Cd4HfSnO8 (P2/m), neutral cadmium-site vacancy (site 2 of 2), 28-atom cell by LC-ωPBE → calculated occupied-unoccupied gap 4.683 eV